DFT results

bare TiN(100) vs. a-SiO2, σ(OH) = 4.1 nm⁻², initial uptake of tricarbonyl(trimethylenemethane)ruthenium after the inhibitor 1-hexyne (100 Pa; a layer with a one-molecule gap in each cell wherever it stays), precursor pressure of 10 Pa | transition-state theory on r2SCAN+rVV10 (no better than guessing on published processes) (remark: this method missed its lab check on sticking probabilities; first steps on ideal surfaces, not a film's selectivity; one patch of a glass that a learned potential made; the limits are for a further step that takes 1 s or no time; the reference surface relaxed to a lower form; the slab has a lower form; this approach missed its lab check on selectivity; uptake on TiN(100) is rough) | lower bound on log10 of the TiN(100):SiO2 uptake-rate ratio at 150 °C: -8.3 | lower bound on log10 of the TiN(100):SiO2 uptake-rate ratio at 250 °C: -9.0 | lower bound on log10 of the TiN(100):SiO2 uptake-rate ratio at 350 °C: -9.5 | upper estimate of the log10 relative uptake rate, TiN (100) versus SiO2, at 150 °C: 4.6 | upper estimate of the log10 relative uptake rate, TiN (100) versus SiO2, at 250 °C: 5.5 | upper estimate of the log10 relative uptake rate, TiN (100) versus SiO2, at 350 °C: 6.9